Simulation summary

KCuS in Pnma / PBEsol+D3 (remark: doubtful: it includes the strain energy of another functional's geometry) / energy of formation: -0.70 eV/atom
Pt4SSe4Te3 in Cm, neutral Pt vacancy (next to 5 Se and 1 Te), 24-atom cell / rev-vdW-DF2 / density of states within about 0.4 eV of the Fermi level: 0.351 states/eV per atom
rhombohedral GaAl<sub>3</sub>Mn<sub>3</sub>YO<sub>12</sub> in R-3 / SevenNet-0 (machine-learned potential) (remark: not the ground state) / volume: 9.7 Å³/atom
MgGa$_2$Te$_4$ in I$\bar{4}$ / HSE06 / calculated widest gap near the Fermi level: 2.220 eV / calculated gap between filled and empty levels: 2.220 eV
Zr$_3$PbO$_8$ in I$\bar{4}$2m, v$_{\mathrm{Zr}}^{0}$ (4-fold site), supercell size: 24 atoms, reference: pure elements / PBEsol / defect formation energy: 16.38 eV
InGaB$_2$N$_4$ in I$\bar{4}$2m, v$_{\mathrm{N}}^{0}$, supercell size: 32 atoms, reference: pure elements / PET-OMat-S (machine-learned potential) / defect formation energy: 1.13 eV
HfPdCu(110) slab in I4mm, 14.3 Å thick film / BLYP (remark: doubtful: it includes the strain energy of another functional's geometry) / surface energy: 1.29 J/m2
MgCu$_2$SiS$_4$(100) slab in I$\bar{4}$2m, 13.4 Å thick film / MS1 / calculated band gap: 1.32 eV; vs experimental value: bulk MgCu2SiS4 (orthorhombic, Pmn21): band gap = 3.2 eV
La$_2$YPt$_4$Ga$_3$ in C222, Ge$_{\mathrm{Ga}}$ (8-fold site), 1 in every 9 substituted / r2SCAN / density of states within about 0.4 eV of the Fermi level: 0.589 states/eV per atom
CaRhN in P4/mmm, C substituting for N, 1 in 8 / r2SCAN+rVV10 / density of states within about 0.4 eV of the Fermi level: 0.429 states/eV per atom
Cs$_4$KCuO$_2$Te in P4/mmm / GAM / volume: 39.2 Å³/atom
Cr2Pt6B, (111) film, about 14 Å thick (on the ordered crystal's own axes) / r2SCAN / calculated band gap: 0.00 eV
Rb$_2$PdSSe in Cmc2$_1$ / r2SCAN / calculated widest gap near the Fermi level: 1.244 eV / calculated gap between filled and empty levels: 1.244 eV
CaAu$_{10}$Cu$_2$ in P$\bar{1}$, v$_{\mathrm{Au}}^{0}$ (12-fold site), simulation box of 26 atoms / HSE06 / density of states within about 0.4 eV of the Fermi level: 0.232 states/eV per atom
Ca$_4$IrCu in C2/c, v$_{\mathrm{Cu}}^{0}$, simulation box of 24 atoms / r2SCAN+SOC / density of states within about 0.4 eV of the Fermi level: 0.559 states/eV per atom
Y$_4$Cu$_2$ZnGa in R$\bar{3}$m, Ge$_{\mathrm{Ga}}$, 1 in every 4 substituted / r2SCAN / lattice constant a: 4.971 Å / lattice constant c: 24.54 Å / mean distance from the doped site to its 8 nearest neighbours: 3.050 Å / change in volume per atom: -0.055 %